First-principles data

r2SCAN meta-GGA gives NbNiCo$_{4}$ [F$\bar{4}$3m, cubic] a density of 8.937 g/cm³, a mean distance to the nearest neighbour of 2.468 Å, a lattice constant a of 6.603 Å and a mean distance from the Nb site to its 16 nearest neighbours of 2.768 Å.
r2SCAN meta-GGA predicts that Li$_{2}$ThPbSe$_{4}$ [P2/m, monoclinic] has a density of 6.241 g/cm³, a mean distance to the nearest neighbour of 2.889 Å, a lattice constant a of 6.935 Å, a lattice constant b of 4.248 Å, a lattice constant c of 7.387 Å and a β of the conventional cell of 109.9 °.
r2SCAN meta-GGA gives HfAgNiCu [Pmmm, orthorhombic] a density of 11.30 g/cm³, a mean distance to the nearest neighbour of 2.625 Å, a lattice constant a of 3.084 Å, a lattice constant b of 4.250 Å, a lattice constant c of 4.582 Å and a mean distance from the Ag site to its 12 nearest neighbours of 2.831 Å.
r2SCAN meta-GGA gives Al$_{4}$Pt$_{2}$GaSi [P$\bar{6}$m2, hexagonal] a density of 7.743 g/cm³, a mean distance to the nearest neighbour of 2.507 Å, a lattice constant a of 4.431 Å, a lattice constant c of 7.515 Å and a mean distance from the Al site to its 11 nearest neighbours of 2.787 Å.
DFT (PBEsol) predicts that white tin (elemental tin) has a density of 7.326 g/cm³, a mean distance to the nearest neighbour of 3.011 Å and a mean distance from Sn to its 6 nearest neighbours of 3.071 Å. In experiments on Sn (I41/amd), the density is 7.3 g/cm³ (A5, 298 K).
DFT (PBEsol) gives V$_{3}$NbN$_{4}$ [Pmm2, orthorhombic] a density of 6.986 g/cm³, a mean distance to the nearest neighbour of 2.061 Å, a lattice constant a of 2.780 Å, a lattice constant b of 5.370 Å, a lattice constant c of 4.804 Å and a mean distance from the V site to its 6 nearest neighbours of 2.075 Å.
r2SCAN meta-GGA gives SrPbSO$_{6}$ [P312, trigonal] a density of 5.803 g/cm³, a mean distance to the nearest neighbour of 1.835 Å, a lattice constant a of 5.180 Å, a lattice constant c of 5.207 Å and a mean distance from the S site to its 6 nearest neighbours of 1.690 Å.
r2SCAN meta-GGA gives WNbCN [Pmma, orthorhombic] a density of 11.98 g/cm³, a mean distance to the nearest neighbour of 2.163 Å, a lattice constant a of 5.542 Å, a lattice constant b of 2.958 Å, a lattice constant c of 5.122 Å and a mean distance from the W site to its 6 nearest neighbours of 2.199 Å.
r2SCAN meta-GGA predicts that Ti$_{3}$Rh$_{3}$Ni$_{2}$B [P$\bar{6}$2m, hexagonal] has a density of 8.479 g/cm³, a mean distance to the nearest neighbour of 2.360 Å, a lattice constant a of 6.723 Å, a lattice constant c of 2.905 Å and a mean distance from Ti to its 13 nearest neighbours of 2.711 Å.
r2SCAN meta-GGA gives La2Lu2PSbBi2 [P2/m] a density of 8.100 g/cm³, a mean distance to the nearest neighbour of 3.076 Å, a lattice constant a of 7.699 Å, a lattice constant b of 4.394 Å, a lattice constant c of 7.721 Å and a β of the conventional cell of 109.9 °.
r2SCAN meta-GGA predicts that Ag9Li [P4/mmm] has a density of 9.539 g/cm³, a mean distance to the nearest neighbour of 2.855 Å, a lattice constant a of 2.877 Å, a lattice constant c of 20.57 Å and a mean distance from the Li site to its 12 nearest neighbours of 2.829 Å.
r2SCAN meta-GGA gives Sn3AsO4F3 [R3] a density of 4.536 g/cm³, a mean distance to the nearest neighbour of 1.901 Å, a lattice constant a of 12.15 Å and a lattice constant c of 4.745 Å.